Computed values

We ran MEAM (force field) on CoCu$_6$ (space group R-3m, no. 166) and found that its lowest Γ-point phonon frequency excluding acoustic modes (imaginary reported as negative) is 48.25 1/cm. When Zr$_3$GeO (space group Cmcm, no. 63) is calculated with PBEsol, the lowest Γ-point phonon frequency excluding acoustic modes (imaginary reported as negative) is 111.1 1/cm. When La3As2S (space group P-3m1) is calculated with PBEsol, the lowest Γ-point phonon frequency excluding acoustic modes (imaginary reported as negative) is 81.36 1/cm. When BeZn$_4$Se$_3$Te$_2$ (space group Imm2, no. 44) is calculated with PET-OMAD-S+D3(BJ) (machine-learned potential), the lowest Γ-point phonon frequency excluding acoustic modes (imaginary reported as negative) is 44.00 1/cm. We ran PBEsol on ScHfIr$_2$ (space group I4/mmm, no. 139) and found that its lowest Γ-point phonon frequency excluding acoustic modes (imaginary reported as negative) is 115.9 1/cm. We ran MEAM (force field) on Fe$_2$Al (space group I4$_1$/amd, no. 141) and found that its lowest Γ-point phonon frequency excluding acoustic modes (imaginary reported as negative) is 73.17 1/cm. We ran MACE-MPA-0 (machine-learned potential) on Ru2RhCo3 (space group P3m1) and found that its lowest Γ-point phonon frequency excluding acoustic modes (imaginary reported as negative) is 78.09 1/cm. When YNiP2 (space group I-4m2) is calculated with MACE-MPA-0 (machine-learned potential), the lowest Γ-point phonon frequency excluding acoustic modes (imaginary reported as negative) is 125.4 1/cm. When Sc$_6$SeS$_5$ (space group C2/m, no. 12) is calculated with PBEsol, the lowest Γ-point phonon frequency excluding acoustic modes (imaginary reported as negative) is 99.22 1/cm. We ran MACE-MPA-0 (machine-learned potential) on Zr$_2$PtPdGa$_2$ (space group P-6m2, no. 187) and found that its lowest Γ-point phonon frequency excluding acoustic modes (imaginary reported as negative) is -31.98 1/cm. We ran PET-OMat-S (machine-learned potential) on Ga$_2$AlNP$_2$ (space group I-4m2, no. 119) and found that its lowest Γ-point phonon frequency excluding acoustic modes (imaginary reported as negative) is 115.2 1/cm. When Ta$_4$WCr (space group P4/mmm, no. 123) is calculated with SevenNet-l3i5 (machine-learned potential), the lowest Γ-point phonon frequency excluding acoustic modes (imaginary reported as negative) is 53.29 1/cm. When Zr3TiVN5 (space group Imm2) is calculated with MACE-MPA-0 (machine-learned potential) (remark: not the ground state), the lowest Γ-point phonon frequency excluding acoustic modes (imaginary reported as negative) is 76.18 1/cm. When TaNi (space group P4/nmm, no. 129) is calculated with EAM (force field), the lowest Γ-point phonon frequency excluding acoustic modes (imaginary reported as negative) is 109.5 1/cm. We ran MACE-MPA-0 (machine-learned potential) on InGa$_2$Sb$_3$ (space group Cmc2$_1$, no. 36) and found that its lowest Γ-point phonon frequency excluding acoustic modes (imaginary reported as negative) is 36.87 1/cm. We ran PET-MAD-S 1.6 (machine-learned potential) on MgRuGa (space group I4mm, no. 107) and found that its lowest Γ-point phonon frequency excluding acoustic modes (imaginary reported as negative) is 174.6 1/cm. We ran MEAM (force field) on CrCo$_3$ (space group I4/mmm, no. 139) and found that its lowest Γ-point phonon frequency excluding acoustic modes (imaginary reported as negative) is 169.5 1/cm. When V$_2$Sn$_3$S$_{10}$ (space group C2/m, no. 12) is calculated with rVV10, the lowest Γ-point phonon frequency excluding acoustic modes (imaginary reported as negative) is -92.70 1/cm. When SnSi$_2$Ge$_3$ (space group C2/m, no. 12) is calculated with SevenNet-0 (machine-learned potential), the lowest Γ-point phonon frequency excluding acoustic modes (imaginary reported as negative) is 50.91 1/cm. When Fe$_{10}$Si (space group C2/m, no. 12) is calculated with PBEsol, the lowest Γ-point phonon frequency excluding acoustic modes (imaginary reported as negative) is 172.0 1/cm. We ran PBEsol on Ti$_2$Co$_7$ (space group Fmmm, no. 69) and found that its lowest Γ-point phonon frequency excluding acoustic modes (imaginary reported as negative) is 94.89 1/cm. When AgInTiS$_3$ (space group Cmcm, no. 63) is calculated with PBEsol, the lowest Γ-point phonon frequency excluding acoustic modes (imaginary reported as negative) is -28.10 1/cm. When Cd$_4$HgSTe$_4$ (space group R3m, no. 160) is calculated with PET-OMAD-S (machine-learned potential), the lowest Γ-point phonon frequency excluding acoustic modes (imaginary reported as negative) is 17.58 1/cm. When Co$_2$NiCu$_2$ (space group R-3m, no. 166) is calculated with PET-OMat-S (machine-learned potential), the lowest Γ-point phonon frequency excluding acoustic modes (imaginary reported as negative) is 76.53 1/cm. When Sr$_3$SSe$_2$ (space group P-3m1, no. 164) is calculated with PBEsol, the lowest Γ-point phonon frequency excluding acoustic modes (imaginary reported as negative) is 80.17 1/cm. We ran PBEsol on SrGeSe$_3$ (space group C2/m, no. 12) and found that its lowest Γ-point phonon frequency excluding acoustic modes (imaginary reported as negative) is 45.18 1/cm. When Sr3Rh4Zn2 (space group C2/m) is calculated with PBEsol, the lowest Γ-point phonon frequency excluding acoustic modes (imaginary reported as negative) is 66.71 1/cm. We ran PBEsol on La$_2$GeS$_5$ (space group Pbam, no. 55) and found that its lowest Γ-point phonon frequency excluding acoustic modes (imaginary reported as negative) is 57.27 1/cm. When SrCaSn (space group F-43m, no. 216) is calculated with PBEsol, the lowest Γ-point phonon frequency excluding acoustic modes (imaginary reported as negative) is 119.5 1/cm. When W3MoCr2 (space group P4/mmm) is calculated with PBEsol, the lowest Γ-point phonon frequency excluding acoustic modes (imaginary reported as negative) is 91.80 1/cm. When Ca$_2$Mg$_3$Y (space group P4/mmm, no. 123) is calculated with PET-OMat-S (machine-learned potential), the lowest Γ-point phonon frequency excluding acoustic modes (imaginary reported as negative) is 85.41 1/cm. We ran PBEsol on NiAgCu3 (space group R3m) and found that its lowest Γ-point phonon frequency excluding acoustic modes (imaginary reported as negative) is 60.81 1/cm.